First-principles data

Q: What does HSE06 give for the Ga_{Si}-S_{C} associate in 4H-silicon carbide (No. 186) (4H polytype, charge 0, spin 1/2, on the hexagonal site of C and the hexagonal site of Si, about C1 symmetry, nucleus: Si with 3 C at 1.84 Å and 1 S at 2.17 Å, 3.62 Å from the atom with the most spin) (remark: may not be the lowest state of this charge; the cell is far too small for this state; sensitive to the k-mesh; the isotropic part lacks core polarization)?
A: The principal ²⁹Si hyperfine value (smallest in size) is -2.90 MHz, the principal ²⁹Si hyperfine value (middle in size) is -3.29 MHz and the principal ²⁹Si hyperfine value (largest in size) is -26.8 MHz.